Calculated properties

At the DFT-PBEsol level, the (100) surface of NaCuSe [P4/nmm] (10.1 Å film) shows an electron affinity of 3.46 eV.

According to PBE+D3, a sheet of BiSbTe3 [R3m] (1 layer) has a cleavage energy of 0.40 J/m2.

At the DFT (LDA) level, Ge2MgO6Zn [R3] shows an electron effective mass of 0.26 m_e.

At the DFT (LDA) level, a freestanding sheet of Sb2Te3 [R-3m] (layer number N = 1) shows a cleavage energy of 0.31 J/m2.

According to DFT-PBEsol, Al9NbTaTi [Cm] has a volume of 15.7 Å³/atom.

At the WC level, the (100) face of CoFe [Cmmm] (4.2 Å thick film) (remark: doubtful: it includes the strain energy of another functional's geometry) shows a surface energy of 3.71 J/m2.

According to rSCAN, Se substituting for As (site 2 of 3) in GaAl5P3As3 [P1] (1 in 6) (remark: doubtful: it includes the strain energy of another functional's geometry) has a substitution energy of 0.57 eV.

According to PET-OMat-S (machine-learned potential), a neutral Sc vacancy (site 2 of 2) in Sc2In2AlN5 [Imm2] (30-atom cell, from the pure elements) has a formation energy of 8.38 eV.